Task: estimate the ωB97X-D3(BJ) result for gaseous SiBr2I2⁺ (doublet, rearranged, cation of: dibromodiiodosilane).
Answer: shortest Si-Br distance 2.136 Å and shortest Si-I distance 2.439 Å